We ran HSEsol on the (101) surface of W4Rh5Zn [P4/mmm] (10.9 Å film) and found that its DOS within ~0.2 eV of EF is 0.538 states/eV per atom.
When a (001)-oriented surface of MoBa2O4 [I4/mmm] (13.5 Å film) is calculated with DFT (PBEsol), the DOS within ~0.2 eV of EF is 0.436 states/eV per atom.
We ran HSEsol on a (001)-oriented surface of Y5GeTe4 [I4/m] (6.0 Å film) and found that its DOS within ~0.2 eV of EF is 0.431 states/eV per atom.
When V5Au [Cmmm] is calculated with HISS, the DOS within ~0.2 eV of EF is 0.549 states/eV per atom.
We ran r2SCAN+SOC on a (110)-oriented surface of GaPdY2 [P4/mmm] (9.9 Å film) (remark: doubtful) and found that its DOS within ~0.2 eV of EF is 0.605 states/eV per atom.
When a (100)-oriented surface of MoWVGe6 [Fmm2] (4.6 Å film) is calculated with r2SCAN meta-GGA, the DOS within ~0.2 eV of EF is 0.603 states/eV per atom.
When a (100)-oriented surface of Sc2Y2Ge2N [I4/mmm] (8.5 Å film) is calculated with HSE06 hybrid DFT, the DOS within ~0.2 eV of EF is 0.410 states/eV per atom.
We ran HISS on the (0001) surface of Ag6Al [R-3] (9.3 Å film) and found that its DOS within ~0.2 eV of EF is 0.251 states/eV per atom.
When ZnRhZrMg [F-43m] is calculated with WC, the DOS within ~0.2 eV of EF is 0.712 states/eV per atom and the average Fermi velocity is 4.130 10⁵ m/s.
When a (110)-oriented surface of CuAuPd4 [P4/mmm] (11.7 Å film) is calculated with r2SCAN meta-GGA, the DOS within ~0.2 eV of EF is 1.230 states/eV per atom.
We ran r2SCAN+SOC on a (101)-oriented surface of Sn2Ta [I4/mcm] (8.6 Å film) and found that its DOS within ~0.2 eV of EF is 0.453 states/eV per atom.
We ran DFT (PBEsol) on a (100) film of BaTiNiAs2 (about 12 Å thick, with Hf for the outermost Ti) and found that its DOS within ~0.2 eV of EF is 0.388 states/eV per atom, its near-EF spin polarization is 19.21 % and its highest spin magnetic moment among all atomic sites is 0.169 μB.
We ran r2SCAN+SOC on a (11-20)-oriented surface of Y5N [R-3m] (3.5 Å film) and found that its DOS within ~0.2 eV of EF is 1.480 states/eV per atom.
When Ni2PtB [Cmcm] is calculated with DFT (PBEsol), the DOS within ~0.2 eV of EF is 0.569 states/eV per atom, the GH is 67.43 GPa, the Young's modulus (Voigt–Reuss–Hill average) is 185.9 GPa, the ν (Hill average) is 0.378, the polycrystalline longitudinal sound velocity is 5.149 km s⁻¹ and the transverse sound velocity vt of the polycrystalline aggregate is 2.279 km s⁻¹.
When a (110)-oriented surface of Ga2Ag3Sr [C2/m] (4.1 Å film) is calculated with HSE06 hybrid DFT, the DOS within ~0.2 eV of EF is 0.440 states/eV per atom.
We ran r2SCAN meta-GGA on a (100)-oriented surface of RhBaGe3 [I4mm] (4.5 Å film) and found that its DOS within ~0.2 eV of EF is 0.660 states/eV per atom.
When a (100)-oriented surface of In2ScY2 [P4/mbm] (15.6 Å film) is calculated with DFT (PBEsol), the DOS within ~0.2 eV of EF is 1.152 states/eV per atom.
We ran HSE06 hybrid DFT on the (100) surface of ZrAuAl2 [Cmcm] (10.2 Å film) and found that its DOS within ~0.2 eV of EF is 0.448 states/eV per atom.
When a (100)-oriented surface of PdVNb6 [I4/mmm] (4.6 Å film) is calculated with DFT (PBEsol) (remark: doubtful), the DOS within ~0.2 eV of EF is 1.304 states/eV per atom.
We ran DFT-LDA on a (110)-oriented surface of CrMo [Pm-3m] (10.5 Å film) and found that its DOS within ~0.2 eV of EF is 0.983 states/eV per atom.
When a (0001)-oriented surface of Y4La [R-3m] (14.4 Å film) is calculated with HSE06 hybrid DFT, the DOS within ~0.2 eV of EF is 1.368 states/eV per atom.
When Ta2PtPd4 [C2/m] is calculated with r2SCAN+rVV10+SOC, the DOS within ~0.2 eV of EF is 0.485 states/eV per atom.
We ran r2SCAN meta-GGA on the (001) surface of ScVSb [Pnma] (12.6 Å film) and found that its DOS within ~0.2 eV of EF is 0.750 states/eV per atom.
We ran r2SCAN meta-GGA on Ga3Co2Mn [P4/mmm] and found that its DOS within ~0.2 eV of EF is 0.397 states/eV per atom, its near-EF spin polarization is -23.32 %, its GH is 68.55 GPa, its Young's modulus (Voigt–Reuss–Hill average) is 178.4 GPa, its C11 is 231.7 GPa and its C12 is 107.2 GPa.